harmonic transition-state theory on r²SCAN+rVV10//rev-vdW-DF2 predicts that the reaction Ru(acac)2(CO)2* + O* → Ru(acac)(CO)2* + CH3C(O)2CHC(CH3)O* on Ru(0001) precovered with 5.0 O per nm² (1.59 nm² cell, acac: acetylacetonate) (remark: the same calculation in rev-vdW-DF2 missed its lab check on clean surfaces' barriers; a lower path, on which other bonds change too, may exist; only an estimate, as no saddle converged; may be too fast, as any rise to the separated fragments isn't counted) has a log10(k$_f$/s⁻¹) at 200 °C, per site at unit coverages of -2.4, a log10(k$_f$/s⁻¹) at 300 °C, per site at unit coverages of 0.4 and a log10(k$_f$/s⁻¹) at 400 °C, per site at unit coverages of 2.4.
LDA on r²SCAN+rVV10 geometries gives a free-standing (101)-oriented anatase TiO$_2$ film (I41/amd, 6 cation layers thick) (2×1 cell, bare, doped with 2 N for O and 1 O vacancy per 39 Å² cell, dopants in the middle layers) (remark: not checked against measurements) an energy of solution of nitrogen from NH$_3$, releasing H$_2$O of 2.633 eV per N and a magnitude of the doping-induced change in the vacuum-level step of 0.06 eV.
DFT-HSE06 predicts that a defect pair of a substitutional magnesium impurity at the hafnium site and a substitutional tantalum impurity at the hafnium site in monoclinic hafnium oxide (P2$_1$/c) (most stable configuration of each charge state) (remark: not checked against measurements) has a (−2/−1) thermodynamic transition level above the valence band edge of 5.04 eV, a pressure coefficient of ε(-1/-2) − E$_V$ of 20 meV/GPa and a d(E$_C$ − E$_T$)/dp, -1/-2 level of -20 meV/GPa.
DFT-r2SCAN predicts that the O atom (of those within 4 Å) whose 1s level changes most at an O vacancy (charge 0) in amorphous In-Ga-Zn oxide (In:Ga:Zn = 10:1:1) (remark: such values missed their lab check; a learned potential made the glass; some sites may ionize in a larger cell; some sites aren't minima in HSE06; some sites include a lasting rearrangement of the glass) has a mean absolute value of C_Q(O-17) over the 8 sites bonded to 4 In of 2.43 MHz.
rev-vdW-DF2 gives monolayer SnSSe on monolayer ZrSe$_2$, Se-Sn-S from the bottom, in the stacking halfway between AbC AcB and AbC BaC (stacking order: bottom → top, anions: uppercase, in-plane lattices: strained to match) (remark: not checked against measurements; sensitive to the choice of valence shells) a ΔE vs. AbC AcB stacking of 24.47 meV per unit cell and an interlayer distance between facing atomic planes of 3.145 Å.
r²SCAN+rVV10 predicts that a shorted MIM capacitor with a wurtzite Al$_{0.67}$Sc$_{0.33}$N(0001) dielectric and Pt(111) electrodes (8 cation planes thick, ordered alloy with zigzag chains of the rarer cation, fcc Pt strained to fit the film, abrupt single-domain model, polarized from bottom to top, with one N vacancy in the layer of cation plane 6 from the bottom, one per 55 Å², neutral cell, planes counted from the interface that the polarization points away from) (remark: not checked against measurements) has a defect-induced band-edge shift in cation plane 1 (referenced to E$_F$) of -0.14 eV, a defect-induced band-edge shift in cation plane 2 (referenced to E$_F$) of -0.28 eV, a defect-induced band-edge shift in cation plane 3 (referenced to E$_F$) of -0.47 eV, a defect-induced band-edge shift in cation plane 4 (referenced to E$_F$) of -0.63 eV, a defect-induced band-edge shift in cation plane 5 (referenced to E$_F$) of -0.71 eV and a defect-induced band-edge shift in cation plane 6 (referenced to E$_F$) of -0.90 eV.
DD-r²SCAN predicts that the oxygen vacancy in theta-alumina (C2/m) (O site with Al coordination number 3 and average bond distance 1.79 Å, supercell moment 0 μB for charge 0, 1 μB for charge -1) (remark: such values missed their lab check) has a photoluminescence linewidth at 0 K for recombination of a valence-band hole with the defect in charge state -1 of 0.73 eV.
DFT-r2SCAN gives In on Ga's site next to interstitial Be in wurtzite GaN (P63mc) (in its lowest form at each charge) (remark: not checked against measurements) a minimum eigenvalue of the elastic dipole tensor P(q = +2), electron chemical potential at the VBM (positive for a defect that expands the host) of 17.4 eV, a middle of the three eigenvalues of the elastic dipole P, charge state q = +2, Fermi level pinned at the VBM, P > 0 for expansion of 17.8 eV and an elastic dipole tensor, max. principal value (q = +2, E$_F$ at VBM, > 0 for expansion) of 19.4 eV.
PBEsol ΔSCF on r²SCAN+rVV10 geometries predicts that an N atom (in C8H24N4O3Ta; bonded to 2 C and Ta; accepting an H bond from O; N-C 1.46 Å, N-Ta 1.99 Å) of the adsorbed product of the step O-Ta(NMe2)4* + O3 → O-Ta(NMe2)3(NMeCH2-OOOH)* (earlier: Ta(NMe2)5 binds at O-H and loses NMe2 as HNMe2) on α-cristobalite SiO2(101) with 4.9 single silanols per nm² (coverage 0.61 per nm²) (remark: not checked against measurements; the product may have lower forms) has a N 1s core-level shift vs. N bonded to 2 C and Ta in gas-phase Ta(NMe2)5, averaged over 5 such atoms of 1.18 eV.
G0W0@ωB97X-D3(BJ)//ωB97X-D3(BJ) gives gaseous RuO2H2 (name: dihydridodioxoruthenium) (remark: not checked against measurements) a BE of occupied level 1 (levels counted from the highest, degeneracies grouped) of 11.0 eV, a BE of occupied level 2 (levels counted from the highest, degeneracies grouped) of 12.5 eV, a BE of occupied level 3 (levels counted from the highest, degeneracies grouped) of 12.6 eV, a BE of occupied level 4 (levels counted from the highest, degeneracies grouped) of 13.1 eV, a BE of occupied level 5 (levels counted from the highest, degeneracies grouped) of 13.7 eV and a BE of occupied level 6 (levels counted from the highest, degeneracies grouped) of 14.7 eV.
rev-vdW-DF2 gives the band of the Si-C stretch of CH2 bonded to C and Si (one mode per cell) at the reacting site after the step Si-H* + Si(nPr)Cl3 → Si-Si(nPr)Cl2* + HCl on (2×1)-reconstructed Si(100) surface with each dimer atom capped by a single H (lateral cell size 1.2 nm²) (remark: not checked against measurements; the product may have lower forms) an out-of-plane IR intensity per cell of 6.8 km/mol.
DFT-r2SCAN predicts that SiO$_2$/GaN(1-100) interface with a nearby oxygen vacancy (molecular O$_2$ reference state, Fermi level at E$_v$ of GaN, site bonded to 2 Si lying 2.3 Å into amorphous SiO$_2$ from interface 1) (remark: one site in one model; not checked against measurements) has a formation energy (q = +2) of 3.91 eV, a formation energy (q = +1) of 5.16 eV and a formation energy (q = 0) of 5.58 eV.
PBEsol on HSE06 geometries gives Si on Ga's site next to Te on P's site in zinc-blende GaP (F-43m) (charge +1, spin 1/2, about C3v symmetry, nucleus: P with 1 Si at 2.24 Å and 3 Ga at 2.37 to 2.39 Å, 2.24 Å from the atom with the most spin, mean of 3 alike) (remark: this charge is never the stable one) a local spin population from Voronoi analysis of 0.047 electrons.
binary-encounter-Bethe (BEB) theory on G0W0 levels//ωB97X-D3(BJ) gives gaseous InBr3(SMe2) (name: tribromo(dimethyl sulfide)indium) (remark: not checked against measurements) a total electron-impact ionization cross section Q$_{ion}$(100 eV) of 25.2 Å², a total electron-impact ionization cross section Q$_{ion}$(200 eV) of 19.4 Å², a total electron-impact ionization cross section Q$_{ion}$(500 eV) of 11.2 Å² and a total electron-impact ionization cross section Q$_{ion}$(1000 eV) of 6.75 Å².
HSE06 ΔSCF on r²SCAN+rVV10 geometries gives a Si atom (in C6H16NSi; bonded to 2 H and N, and to O of the surface) of reacted SiH3(NiPr2) (split into C6H16NSi (on O) and H (on Zn)) on (0001) face of wurtzite-structure ZnO after hydroxylation, carrying 5.6 OH bridges per nm² (surface coverage 0.92 nm⁻²) (remark: not checked against measurements; the slab has an unscreened polarization field; other products may be lower) a Si 2p3/2 binding energy shift relative to Si bonded to 3 H and N in gas-phase SiH$_3$(NiPr$_2$) of -2.06 eV.
G0W0@ωB97X-D3(BJ)//ωB97X-D3(BJ) predicts that gaseous Ru(MeCp)(NH2) (name: amido(methylcyclopentadienyl)ruthenium) (remark: not checked against measurements) has a BE of occupied level 1 (levels counted from the highest, degeneracies grouped) of 7.0 eV, a BE of occupied level 2 (levels counted from the highest, degeneracies grouped) of 7.3 eV, a BE of occupied level 3 (levels counted from the highest, degeneracies grouped) of 7.5 eV, a BE of occupied level 4 (levels counted from the highest, degeneracies grouped) of 8.9 eV, a BE of occupied level 5 (levels counted from the highest, degeneracies grouped) of 9.3 eV and a BE of occupied level 6 (levels counted from the highest, degeneracies grouped) of 10.1 eV.
harmonic transition-state theory on r²SCAN+rVV10//rev-vdW-DF2 gives the reaction Rh(MeCp)(chd)* → Rh(chd)* + (MeCp)* on Rh(111) precovered with 7.6 CO per nm² (1.57 nm² cell, chd: 1,3-cyclohexadiene) (remark: the same calculation in rev-vdW-DF2 missed its lab check on clean surfaces' barriers; the saddle is mainly another motion than the bond's breaking; the slab's lower magnetic state isn't used; may be too fast, as any rise to the separated fragments isn't counted) a base-10 logarithm of the forward reaction rate constant in s⁻¹ at 200 °C of 8.9, a base-10 logarithm of the forward reaction rate constant in s⁻¹ at 300 °C of 9.5 and a base-10 logarithm of the forward reaction rate constant in s⁻¹ at 400 °C of 9.9.
RPBE on rescaled r²SCAN geometries predicts that interstitial F in IrSi (Pnma) (F takes a site of Si and pushes that atom out, under 1 bar of F2, if no compound forms) (remark: not checked against measurements) has a log₁₀ c$_{eq}$ (dissolved F atoms per host atom, T = 100 °C) of -17.0, a log₁₀ c$_{eq}$ (dissolved F atoms per host atom, T = 400 °C) of -11.4 and a log₁₀ c$_{eq}$ (dissolved F atoms per host atom, T = 800 °C) of -8.7.
TASK gives O_i near the amorphous SiO$_2$/amorphous InGaZnO$_4$ interface, model 2 (5.2 Å from interface 2 in a-InGaZnO$_4$, bonded to 1 O for q = +2 and to 1 Si + 2 Zn for q = -2) (remark: one site in one model; a metastable level in HSE06; the glass itself may hold the carrier; the defect moves or rebonds away from this site; its depth differs with its charge; the same calculation in HSE06 missed its lab check) an E$_t$ − E$_v$ (0/-1), a-InGaZnO$_4$ of 0.30 eV.
r²SCAN ΔSCF on r²SCAN+rVV10 geometries predicts that a surface W atom (bonded to 10 W, and to Si of the adsorbate; level with the adsorbate-free surface's top heavy atom; W-W 2.70 to 3.19 Å, W-adsorbate Si 2.75 Å) beside reacted SiI4 (split into Si (on W) and 4 × I (on W)) on clean W(110) surface (surface coverage 0.88 nm⁻²) (remark: its lab check passed, but had no case like this; other products may be lower) has a BE(W 4f7/2) relative to the Fermi edge with single-line experimental calibration of 31.26 eV, a ΔE$_B$(W 4f7/2) relative to the substrate line of -0.13 eV, an initial-state contribution to the W 4f7/2 core-level shift relative to the substrate peak of 0.04 eV and a relaxation contribution to the W 4f7/2 chemical shift with respect to the substrate peak of -0.17 eV.
DFT-HSE06 gives a substitutional chromium impurity at the aluminum site in cubic ordered In$_{0.25}$Al$_{0.75}$P (P-43m) (alloy with an ordered atomic arrangement) (remark: less sure for a partly filled d or f shell; a charge may not be stable; the host's gap may be too narrow; this method missed its lab check) a (−2/−1) thermodynamic transition level above the valence band edge of 2.38 eV and a (−2/−1) thermodynamic transition level below the conduction band edge of 0.02 eV.
DFT-r2SCAN predicts that Nb migration by the vacancy mechanism in PtAl2 (Fm-3m) (on Al's site, paired with a vacancy of Al) (remark: not checked against measurements) has a solute–vacancy binding energy (positive = attractive) of 0.13 eV.
r²SCAN+rVV10 on r²SCAN geometries predicts that W interstitial in a-Ga$_2$O$_3$ (E$_F$ at midgap) (remark: not checked against measurements; a learned potential made the glass; a higher charge may be more stable; charge or spin leaves the guest in some cells) has an energetically favored charge state of 5 e.
r²SCAN+rVV10 on rescaled r²SCAN geometries predicts that B trapped at a vacancy of O in tetragonal iridium oxide (IrO$_2$) (P4$_2$/mnm) (remark: not checked against measurements) has a log10 of the vacancy concentration per host atom required to trap 50% of the B at 100 °C of -9.5, a log10 of the vacancy concentration per host atom required to trap 50% of the B at 400 °C of -5.6 and a log10 of the vacancy concentration per host atom required to trap 50% of the B at 800 °C of -3.7.
DFT-r2SCAN gives an interfacial N-vacancy–F complex in the coherently strained Al$_{0.25}$Ga$_{0.75}$N/GaN(0001) heterostructure (1.6 Å deep in GaN, interface 1, Ga-face (0001) GaN/Al$_{0.25}$Ga$_{0.75}$N) (remark: one site in one model; not checked against measurements) an E$_{bind}$(F) referenced to F interstitial 5.1 Å deep in GaN, E$_F$ at valence-band maximum of GaN, positive for binding of 6.72 eV.
DFT-r2SCAN gives a substitutional iridium impurity at the molybdenum site in orthorhombic dimolybdenum carbide (Mo$_2$C) (Pbcn) a q$_{Bader}$(Ir) of -0.29 e, an Ir site moment, m(Ir) of 0 Bohr magnetons, a relaxation volume ΔV$_{rel}$ of -0.8 Å3 and a minimum Ir-C distance of 2.07 Å.
PBEsol + Landauer transport gives the zinc-containing Σ = 13 (510)[001] symmetrical tilt boundary in body-centred cubic Mo (substituted for Mo, areal solute concentration 3.95 atoms/nm²) (remark: the same calculation in r2SCAN missed its lab check on pure metals' clean boundaries; the solute changed the boundary's structure; may not be converged) a ΔRA relative to the clean boundary of 0.278 fΩ m², a RA of 0.838 fΩ m², a R̄ of 51.6 % and a ballistic Landauer conductance per unit area of 0.6156 ×10¹⁵ S/m².
HSE06 ΔSCF on r²SCAN+rVV10 geometries gives a surface Zr atom (bonded to 6 O, and to O of the adsorbate; 1.1 Å below the adsorbate-free surface's top heavy atom) beside the adsorbed product of the step O-H* + Ti(OiPr)4 → O-Ti(OiPr)3* + iPrOH on hydroxyl-covered monoclinic ZrO$_2$(001) with a bridging OH density of 7.5 × 10¹⁴ cm⁻² (surface coverage 0.93 nm⁻²) (remark: its lab check passed, but had no case like this; the product may have lower forms; less sure for a transition metal in a compound) a ΔE$_B$(Zr 3d5/2) relative to the substrate line of -0.11 eV.
HSE06 on r²SCAN+rVV10 geometries predicts that wz-AlN:Ga,Lu with 4.17% Ga and 4.17% Lu as percentages of all cation sites (zero pressure, single Al$_{44}$Ga$_2$Lu$_2$N$_{48}$ SQS realization, uniform (no nucleation or domain walls) switching through the layered hexagonal structure) (remark: not checked against measurements) has an activation barrier for ferroelectric switching of 228.9 meV per formula unit.
rev-vdW-DF2 on r²SCAN+rVV10 geometries predicts that the reaction Si-C + HBr → Si-Br + H-C of one molecule with one Si-C bond in a-SiC:H with 42 at.% H (modeled as Si$_{40}$C$_{44}$H$_{60}$) (3-bond average, typical sites) (remark: the same calculation in r2SCAN+rVV10 missed its lab check on reaction energies; the glass is a bond-switching model; many such bonds gave no path) has an energy of the product minus that of the free molecule plus the empty glass of 1.29 eV.
LAK on r²SCAN geometries predicts that a Zn atom (bonded to 4 O; 2.59 Å from the defect) at interstitial H (charge -1; as a hydroxyl; nearest metals Zn at 2.5 Å, Zn at 2.6 Å, Zn at 2.6 Å, Zn at 2.7 Å and In at 2.7 Å) in amorphous In-Zn-O with In:Zn = 1:5 (remark: such values missed their lab check; a learned potential made the glass; it may ionize in a larger cell; metals trap two of the electrons, and in HSE06 such forms are almost never as stable as charge +1; includes a lasting rearrangement of the glass) has a ⁶⁷Zn quadrupolar coupling constant C_Q of 20.3 MHz.
PBEsol on r²SCAN geometries predicts that vacancy-mediated gallium diffusion in hexagonal AlCTi$_2$ (P6$_3$/mmc) (substitutional on the Al site, paired with V_Al) (remark: not checked against measurements) has a solute–vacancy binding energy (positive = attractive) of 0.06 eV.